Calculated properties

## orthorhombic Zr2HfTi3O2 [Imm2]
r²SCAN results
mean distance from Hf to its 2 nearest neighbours: 2.166 Å